DFT results

## CrOCl (chromium(III) oxychloride), 2D form, uniaxially strained in-plane by +1%, normal to a shortest lattice vector
HSE06 results
magnetic moment: 1.00 μB/atom

## Cu4GeTe5 (#166), with the lattice vectors of Sn4GeTe5
HSE06 results
calculated E_gap: 0.00 eV

## In2PdNi2 (#156)
MACE-MPA-0 (machine-learned potential) results
Voigt–Reuss–Hill shear modulus: 33.96 GPa
isotropic Young's modulus in the Voigt–Reuss–Hill (VRH) scheme: 91.74 GPa
second-order elastic constant C11: 153.3 GPa
second-order elastic constant C12: 105.1 GPa
second-order elastic constant C13: 55.20 GPa
second-order elastic constant C33: 185.2 GPa

## Bi2Sr2O2Se3 (#12), -3% (001) biaxial strain
PBEsol results
CBM effective mass: 0.42 mₑ